orthorhombic V2TiMoO8 (Cmm2, no. 35) / r2SCAN+rVV10 / calculated band gap 0.00 eV